Computed values

When LaNi$_{2}$Ge$_{3}$ (space group I4/mmm) is calculated with r²SCAN, the B$_{0}$ is 112 GPa.